DFT results

Al5As4Sb (I-4), +0.8% uniaxial strain along [001]
functional: r²SCAN
E$_{strained}$ − E$_{unstrained}$: 0.369 meV/atom
uniaxial stress (tension positive): 0.622 GPa

triclinic magnesium vanadium oxide (Mg$_{2}$V$_{2}$O$_{7}$) (P-1, No. 2), uniaxial [100] strain of +0.8%
functional: r²SCAN
E$_{strained}$ − E$_{unstrained}$: 0.287 meV/atom
uniaxial stress (tension positive): 0.926 GPa

tetragonal HgNa$_{2}$SiS$_{4}$ (I-42m, No. 121), uniaxial [110] strain of -4.5%
functional: AM05
E$_{strained}$ − E$_{unstrained}$: 9.435 meV/atom
uniaxial stress (tension positive): -2.778 GPa

monoclinic lanthanum lutetium niobium oxide (LaLuNb$_{2}$O$_{8}$) (Cm, No. 8), biaxially strained by -1% in the (001) plane
functional: GGA-PBEsol
E$_{strained}$ − E$_{unstrained}$: 1.917 meV/atom
average in-plane stress (tensile positive): -2.307 GPa

rhombohedral ordered Sc$_{0.5}$In$_{0.25}$Al$_{0.25}$N (R-3m, No. 166), uniaxial [0001] strain of +1%
functional: GGA-PBEsol
E$_{strained}$ − E$_{unstrained}$: 1.268 meV/atom
uniaxial stress (tension positive): 3.853 GPa

monoclinic ordered K$_{0.5}$Rb$_{0.5}$TlO (Cm, No. 8), biaxially strained by -2.4% in the (010) plane
functional: GGA-PBEsol
E$_{strained}$ − E$_{unstrained}$: 4.348 meV/atom
average in-plane stress (tensile positive): -1.245 GPa

Ga4PAsSb2 (Pmm2), +1.5% uniaxial strain along [010], other dimensions held
functional: DFT-LDA
E$_{strained}$ − E$_{unstrained}$: 1.799 meV/atom
uniaxial stress (tension positive): 1.690 GPa

Ca3SeC3 (P-6m2), +1% biaxial strain in the (0001) plane
functional: PET-MAD-S 1.6+D3(BJ) (machine-learned potential)
E$_{strained}$ − E$_{unstrained}$: 1.873 meV/atom
average in-plane stress (tensile positive): 1.614 GPa

Al2CS (P-4m2), +4.5% shear strain between [001] and [110]
functional: MS2
E$_{strained}$ − E$_{unstrained}$: 8.509 meV/atom
τ: 4.037 GPa

Cs3K2AgSb2 (R-3m), -3% biaxial strain in the (0001) plane
functional: r²SCAN
E$_{strained}$ − E$_{unstrained}$: 10.03 meV/atom
average in-plane stress (tensile positive): -1.357 GPa

tetragonal YSi$_{2}$, uniaxial [100] strain of -3%
functional: HSE
remark: doubtful
E$_{strained}$ − E$_{unstrained}$: 6.940 meV/atom

tetragonal In$_{2}$BP$_{3}$ (I-4m2, No. 119), biaxially strained by -3.6% in the (001) plane
functional: rev-vdW-DF2
E$_{strained}$ − E$_{unstrained}$: 21.77 meV/atom
average in-plane stress (tensile positive): -4.902 GPa

Au3Cu (Pm-3m), +1.2% shear strain between [110] and [001]
functional: MS1
E$_{strained}$ − E$_{unstrained}$: 0.039 meV/atom
τ: 0.251 GPa

monoclinic Ba$_{4}$PI$_{4}$Br (C2/m, No. 12), biaxially strained by -1.6% in the (100) plane
functional: GGA-PBEsol
E$_{strained}$ − E$_{unstrained}$: 3.179 meV/atom
average in-plane stress (tensile positive): -0.777 GPa

fluorite-type SrCl2 (Fm-3m), -1.2% biaxial strain in the (111) plane
functional: GGA-PBEsol
E$_{strained}$ − E$_{unstrained}$: 1.249 meV/atom
average in-plane stress (tensile positive): -0.545 GPa

monoclinic Cd$_{3}$PbSe$_{2}$S$_{2}$ (C2, No. 5), shear strain of +1.5% between the [001] and [010] directions
functional: GGA-PBEsol
E$_{strained}$ − E$_{unstrained}$: 0.218 meV/atom
τ: 0.165 GPa